{"formula": "gas-phase negative ion formation via e⁻ + Mo(SiH3)F5 → Mo(SiH3)F4⁻ + F", "xc": "r2SCAN-D4//ωB97X-D3(BJ)", "remark": "not checked against measurements", "0 K thermochemical limit for the reaction [eV]": 0.81}
{"formula": "amorphous InGaZnO4 of low density (5.24 g/cm³)", "case": "Zn atom (bonded to 4 O; 2.97 Å from the defect) at an O vacancy (charge +2; the missing O was bonded to 2 Ga and 1 Zn; nearest metals Ga at 1.8 Å, Ga at 2.0 Å, Zn at 2.3 Å, Zn at 3.0 Å and Zn at 3.7 Å)", "xc": "r2SCAN", "remark": "not checked against measurements; a learned potential made the glass; includes a lasting rearrangement of the glass; without the cell's charged background, about 0.2 eV higher per unit of positive charge; with the core hole its sign may differ", "initial-state contribution to the Zn 1s binding energy shift from the average over Zn atoms in the defect-free film [eV]": 0.44, "Zn 1s BE shift (initial state only, same atom, defective minus pristine) [eV]": 0.26}
{"formula": "Al2O3 on (0001) GaN", "case": "O atom (bonded to 3 Al at 1.73 to 1.89 Å; 2.2 Å from the defect's centre; 3.0 Å into the amorphous Al2O3 from the interface at the Ga face (0001) of GaN) at an O vacancy (charge 0; 3.6 Å into the amorphous Al2O3 from the interface at the Ga face (0001) of GaN) in a stack", "xc": "HSE06 ΔSCF", "remark": "atoms' shifts narrowly missed their lab check; one small model of the interface; the glass has partly ordered", "O 1s binding energy shift relative to the average inside the defect-free amorphous Al2O3 [eV]": -0.70}
{"formula": "polar o-Hf0.5Zr0.5O2 co-doped on the cation sublattice with Lu (6.25%) and Ta (6.25%)", "case": "stress-free, one quasi-random Hf14Zr14Lu2Ta2O64 cell, uniform polarization reversal with oxygen crossing the cation planes, through Pbcm", "xc": "r2SCAN+rVV10", "average displacement of the anions with respect to the cations [Å]": 0.693, "average dynamical charge per anion along the switching path [e]": -2.03}
{"formula": "α-quartz SiO2", "sg": "P3221", "case": "vacancy of O next to a vacancy of Si, charge -2, atom: Si with 5 O at 1.65 to 1.83 Å, 1.8 Å from the defect", "xc": "HSE06 ΔSCF on r2SCAN geometries", "remark": "such values missed their lab check; the frozen core may make Si's shifts 10 to 20% too large", "Si 2p core-level binding energy shift from the defect-free crystal [eV]": -0.74}
{"formula": "AlCl3 adsorbed on a free monolayer of WSe2", "case": "coverage 0.66 per nm², intact", "xc": "ωB97M-V//r2SCAN+rVV10", "remark": "not checked against measurements; counts from the monomer, though the vapour can be largely dimers", "adsorption energy, defined as E(adsorbate/surface) − E(surface) − E(free adsorbate) [eV]": -0.82}
{"formula": "the aqueous equilibrium [Ga(H2O)6]³⁺ + C2H3N ⇌ [Ga(C2H3N)(H2O)5]³⁺ + H2O", "case": "ligand, in any protonation state: acetonitrile", "xc": "r2SCAN-D4/SMD//B3LYP-D4 with 12 explicit outer waters", "remark": "the same calculation in ωB97M-V/SMD missed its lab check; the method's mean absolute error on like measurements is 1.9 log units; a structure keeps a stray imaginary mode", "log K for binding at 25 °C": -1.5}
{"formula": "HCl on F/H-terminated GaN(10-10) (one F atop every surface Ga, one H atop every surface N)", "case": "coverage 1.01 per nm², intact", "xc": "r2SCAN+rVV10", "remark": "at best metastable, as a reacted form is lower in r2SCAN+rVV10", "shortest H···Cl hydrogen-bond distance (surface N-H donor) [Å]": 2.56, "largest Δd(Cl-H) on adsorption [Å]": 0.014}
{"formula": "hydroxylated monoclinic ZrO2(-111), with 4.5 bridging OH per nm²", "case": "MoO2Cl2 adsorbed on a full inhibitor layer of ethanol (bound by EtOH + OH* → C2H5O* + H2O; 4.5 per nm²), 1.33 nm² cell, gas at 10 Pa", "xc": "transition-state theory on HSE06-D3(BJ)//r2SCAN+rVV10", "remark": "not checked against measurements; with estimated vibrations", "log10 of the fractional coverage of physisorbed or chemisorbed intact molecules in equilibrium with the gas at 400 °C, not counting reactions": -0.1}
{"formula": "gaseous NO2", "case": "name: nitrogen dioxide", "xc": "ωB97M-V//ωB97X-D3(BJ)", "O 2p contribution to the orbital from which the electron is removed in vertical ionisation [%]": 61, "N 2p contribution to the orbital from which the electron is removed in vertical ionisation [%]": 23, "N 2s contribution to the orbital from which the electron is removed in vertical ionisation [%]": 12, "RMS radius of the vertically ionized orbital [Å]": 1.2}
{"formula": "surface reaction SiCl2F* → SiCl2* + F* on the Ni-terminated δ-Ni2Si(100) surface (axes b < a < c)", "xc": "r2SCAN+rVV10//rev-vdW-DF2", "remark": "the same calculation in rev-vdW-DF2 missed its lab check", "transition-state energy relative to the adsorbed reactant [eV]": 1.12}
{"formula": "net ALD reaction MoCl5(g) + 5/2 CH3CH2OH(g) → Mo(s) + 5 HCl(g) + 5/2 CH3CHO(g)", "xc": "rev-vdW-DF2", "remark": "this method missed its lab check, putting depositions too far uphill", "reaction energy (electronic) [eV]": 2.87, "ΔG_rxn (200 °C, each gas at 1 bar) [eV]": -0.41, "ΔG_rxn (300 °C, each gas at 1 bar) [eV]": -0.95, "ΔG_rxn (400 °C, each gas at 1 bar) [eV]": -1.50}
{"formula": "BaSn", "sg": "Cmcm", "case": "axes c < a < b", "xc": "r2SCAN + Boltzmann transport with electron-phonon scattering", "remark": "this method missed its lab check on Hall coefficients for a constant mean free path; so anisotropic that a polycrystal's value can lie far from the mean; the functionals disagree on the Hall coefficient's sign", "ordinary R_H (B ∥ a, B → 0, 295 K) [×10⁻¹⁰ m³/C]": -1.69, "ordinary Hall effect (OHE) coefficient in a weak b-axis magnetic field at 295 K (negative for electrons) [×10⁻¹⁰ m³/C]": 84.0, "low-field ordinary Hall coefficient R_H at 295 K for B ∥ c [×10⁻¹⁰ m³/C]": -14.2, "low-field ordinary Hall constant at 295 K, averaged over field directions (positive if hole-like) [×10⁻¹⁰ m³/C]": 22.7, "295 K Hall mobility calculated from directional means (phonon scattering only) [cm2/V·s]": 34}
{"formula": "polar α-In2Se3-type monolayer Ga2Se3 covered with a monolayer of MoSe2", "case": "2×2 on √3×√3 cells, rotated by 30°, the polar layer strained to fit, the polar layer's dipole away from MoSe2, which lies on its sixfold side", "xc": "r2SCAN+rVV10", "remark": "not checked against measurements", "interlayer binding energy E_b [meV/Å²]": 15.62, "vertical distance between the nearest atomic planes of adjacent layers [Å]": 3.500, "V(top vacuum) − V(bottom vacuum) [V]": -1.225, "electron transfer to MoSe2 from the polar layer [×10¹² cm⁻²]": -0.77}
{"formula": "TiSi2", "sg": "Cmcm", "case": "0.2 at.% excess Ti", "xc": "PBEsol + dilute-defect thermodynamics", "remark": "the same calculation in r2SCAN missed its lab check on diffusion in compounds; a lower path may exist", "Q_eff (E_f + E_m) for diffusion via Ti vacancies, ∥ a, 300 °C [eV]": 6.58, "effective E_a of diffusion by the divacancy mechanism at 300 °C, a direction, sum of formation and migration energies [eV]": 5.12, "effective activation energy for Ti interstitial-mediated diffusion along the a axis at 300 °C (formation + migration) [eV]": 5.52}
{"formula": "uncovered (111) face of iridium", "case": "C atom (bonded to 2 H, O and C) of intact adsorbed EtOH, coverage 0.98 per nm²", "xc": "r2SCAN ΔSCF on r2SCAN+rVV10 geometries", "remark": "not checked against measurements", "core-level C 1s binding-energy shift (relative to C bonded to 2 H, O and C in gaseous EtOH, after adding the adsorbate-free surface's work function) [eV]": -0.76, "initial-state part of the C 1s shift (relative to C bonded to 2 H, O and C in gaseous EtOH, after adding the adsorbate-free surface's work function) [eV]": 1.69, "final-state (screening) part of the C 1s shift (relative to C bonded to 2 H, O and C in gaseous EtOH, after adding the adsorbate-free surface's work function) [eV]": -2.45}
{"formula": "gas-phase dissociative ionization e⁻ + InH3(NCMe) → InH2(NCMe) + H⁺ + 2 e⁻", "case": "NCMe: acetonitrile", "xc": "B2GP-PLYP-D3(BJ)//ωB97X-D3(BJ)", "remark": "not checked against measurements", "0 K thermochemical limit for the reaction [eV]": 16.64}
{"formula": "nucleophilic cleavage by F⁻ of the Si–N bond in the Si(NHSiH3)(OH)2-NHSiH3 cluster model of Si3N4 in aqueous media", "case": "3 further explicit waters, etchant at 1 mol/L, associative path", "xc": "LC-ωPBE-D3(BJ)/SMD//B3LYP-D4", "remark": "this method missed its lab check; in ωB97M-V/SMD it lies below a neighboring minimum, so is no barrier from that side", "G(TS2) − G(separated reactants) for H transfer at 25 °C [kJ mol⁻¹]": 62.4}
{"formula": "the reaction RuCp2* + H* → Ru(Cp)* + CpH* on Ru(0001) precovered with 10.1 H per nm²", "case": "1.59 nm² cell", "xc": "rev-vdW-DF2", "remark": "this method missed its lab check on clean surfaces' barriers; the search may have missed a lower arrangement of the layer; the path may rise further; only an estimate, as no saddle converged", "activation barrier from reactants adsorbed at infinite separation [eV]": 1.80}
{"formula": "Hf0.5Zr0.5O2 in the tetragonal P42/nmc structure with B replacing 12.5% of the cations, charge-balanced by vacancies on 3.12% of the O sites", "case": "stress-free, one quasi-random Hf14Zr14B4O62 cell", "xc": "r2SCAN+rVV10", "remark": "the tetragonal cell is distorted, and is tetragonal only on average", "average effective coordination number of B": 3.4, "average length of bonds to B [Å]": 1.466, "average effective coordination number of Hf": 6.0, "average length of bonds to Hf [Å]": 2.106, "average effective coordination number of Zr": 6.1, "average length of bonds to Zr [Å]": 2.114}
{"formula": "the gas-phase dissociative ionization e⁻ + LaCl2(NCO) → LaCl(NCO) + Cl⁺ + 2 e⁻", "xc": "ωB97M-V//ωB97X-D3(BJ)", "remark": "not checked against measurements", "0 K thermochemical limit for the reaction [eV]": 18.40}
{"formula": "porous organosilicate glass (SiCOH) with two methyl groups to three Si (modelled as Si27C18O45H54)", "case": "reaction Si-O + H2O → Si-OH + H-O of one molecule with one Si-O bond, at one 1.62 Å bond picked as typical, with the attacked Si bonded to 3 O and 1 C, and the leaving O to 2 Si at an angle of 141° to the bond", "xc": "PBE0-D3(BJ) on r2SCAN+rVV10 geometries", "remark": "the glass is a bond-switching model", "calculated supercell bandgap at the Γ point prior to insertion of the molecule [eV]": 7.82, "calculated HOMO–LUMO gap of the reactant-complex cell at Γ [eV]": 7.50, "calculated gamma-point energy gap of the simulation cell at the TS geometry [eV]": 7.14, "calculated band gap E_g of the simulation cell (Γ point, product) [eV]": 7.78}
{"formula": "O at the Σ3 (111)[1-10] symmetric tilt grain boundary (coherent twin) in fcc Rh", "case": "interstitial, 3.2 solute atoms per nm²", "xc": "PBEsol + Landauer transport", "remark": "the same calculation in r2SCAN missed its lab check on pure metals' clean boundaries; the solute hardly binds there; the solute's site lies off the boundary plane; may not be converged", "solute contribution to the specific grain boundary resistance [fΩ m²]": 0.203, "RA product [fΩ m²]": 0.281, "average reflection probability R [%]": 38.3, "Landauer conductance per unit area [×10¹⁵ S/m²]": 1.359}
{"formula": "gas-phase reaction MoOCl4 + cyclo[OSiH2OSiH2OSiH2] → MoO(OSiH2OSiH2OSiH2Cl)Cl3", "case": "second reactant: a molecular model of a siloxane ring of three Si; surface modeled: silica", "xc": "transition-state theory with Eckart tunneling on PBE0-D3(BJ)//ωB97X-D3(BJ)", "remark": "not checked against measurements", "log10 of the high-pressure-limit rate constant (cm³ molecule⁻¹ s⁻¹) at 100 °C": -24.5, "log10 of the high-pressure-limit rate constant (cm³ molecule⁻¹ s⁻¹) at 200 °C": -22.5, "log10 of the high-pressure-limit rate constant (cm³ molecule⁻¹ s⁻¹) at 300 °C": -21.2, "log10 of the high-pressure-limit rate constant (cm³ molecule⁻¹ s⁻¹) at 400 °C": -20.2}